Calculations on the initial uptake of tricarbonyl(trimethylenemethane)ruthenium after the inhibitor iodoethane (100 Pa; a full layer wherever it stays) on bare Ru(0001) versus amorphous SiO2 with 4.1 OH per nm² (precursor at 10 Pa) with transition-state theory on optB88-vdW//r²SCAN+rVV10 (no better than guessing on published processes) (remark: r2SCAN+rVV10 missed its lab check on sticking probabilities; first steps on ideal surfaces, not a film's selectivity; one patch of a glass that a learned potential made; the reference surface relaxed to a lower form; the slab has a lower form; this approach missed its lab check on selectivity; uptake on Ru(0001) is rough) yield a log10 of the uptake selectivity for Ru(0001) over SiO$_2$ (ratio of rates) at 150 °C of -6.0.